DFT results

Mo(110)/X1 oxyorthosilicate-type La2SiO5(100) interface
functional: r2SCAN+rVV10
spacing: 2.03 Å

Pt(001)/shcherbinaite-type V2O5(001) interface
functional: r2SCAN+rVV10
spacing: 1.94 Å

Ir(111)/fluorite-type SrF2(111) interface
functional: r2SCAN+rVV10
spacing: 2.37 Å

Pt(111)/rutile-type SnO2(110) interface
functional: r2SCAN+rVV10
spacing: 1.82 Å

Pb(001)/orthorhombic perovskite-type SrHfO3(001) interface
functional: r2SCAN+rVV10
spacing: 2.44 Å

Au(111)/monoclinic tungsten trioxide-type WO3(010) interface
functional: r2SCAN+rVV10
spacing: 2.13 Å

Ag(001)/ZrO2(001) (baddeleyite type) interface
functional: r2SCAN+rVV10
spacing: 2.00 Å

Ru(0001)/In2O3(11−20) (corundum type) interface
functional: r2SCAN+rVV10
spacing: 1.48 Å